Calculated properties

TaNb₃S₈ (space group Immm, No. 71) / DFT (r2SCAN) / mean distance from Ta to its 6 nearest neighbours: 2.445 Å